compound & space group & case & method & remark & result \\
\hline
gaseous W(vtms)(CO)4 & - & name: tetracarbonyl(vinyltrimethylsilane)tungsten & G0W0@ωB97X-D3(BJ)//ωB97X-D3(BJ) & not checked against measurements & E$_{B}$ of occupied level 7 (numbered from the HOMO, degenerate levels grouped) 13.8 eV; E$_{B}$ of occupied level 8 (numbered from the HOMO, degenerate levels grouped) 13.9 eV; E$_{B}$ of occupied level 9 (numbered from the HOMO, degenerate levels grouped) 13.9 eV; E$_{B}$ of occupied level 10 (numbered from the HOMO, degenerate levels grouped) 14.4 eV; E$_{B}$ of occupied level 11 (numbered from the HOMO, degenerate levels grouped) 14.5 eV; E$_{B}$ of occupied level 12 (numbered from the HOMO, degenerate levels grouped) 14.6 eV \\
HZO & Pc & pair made of a Si atom occupying a Hf lattice site and a W atom occupying a Hf lattice site, polar orthorhombic phase, Hf and Zr in alternate (001) planes, charge 0, spin 1, about C1 symmetry, nucleus: Zr with 7 O at 2.11 to 2.30 Å, 3.36 Å from the atom with the most spin & HSE06 & hardly checked against measurements for such a metal; the isotropic part is numerically unsure by about 3 MHz; the isotropic part lacks core polarization & isotropic component of the ⁹¹Zr hyperfine tensor -5.64 MHz \\
a-InZnO (In:Zn = 5:1) & - & O atom (neighbours In at 2.15 Å (which has 6 O), In at 2.18 Å (4 O), In at 2.20 Å (5 O), In at 2.22 Å (6 O); 3.3 Å from the defect) at an O vacancy with one H 2.5 Å away (charge 0; as H on metal; the missing O was bonded to 3 In and 1 Zn; the metals nearest to the vacant site are In at 2.0 Å, In at 2.4 Å, In at 2.5 Å, In at 2.5 Å and Zn at 3.7 Å) & LAK on r2SCAN geometries & not checked against measurements; a learned potential made the glass; it may ionize in a larger cell; this form is never the stable one in HSE06 & isotropic ¹⁷O hyperfine constant a$_{iso}$ -43.8 MHz; ¹⁷O hyperfine tensor eigenvalue closest to zero -35.5 MHz; intermediate-magnitude principal value of the ¹⁷O hyperfine tensor -35.7 MHz; principal ¹⁷O hyperfine coupling constant of largest magnitude -60.1 MHz \\
clean (10$\bar{1}$0) surface of wurtzite ZnO & - & N atom (in C4H13N2Si; bonded to 2 C and Si) of the adsorbed product of the step SiH(NMe2)3 → SiH(NMe2)2* + NMe2*, surface coverage 0.75 nm⁻² & r2SCAN on r2SCAN+rVV10 geometries & the product may have lower forms & Q$_{Bader}$ of N (ground state) -1.58 e; QTAIM charge of N in the presence of the core hole, including the hole's charge -1.35 e; extra electrons in the adsorbate's Bader volumes with the core hole relative to the ground state (overestimate of charge transfer) 0.14 \\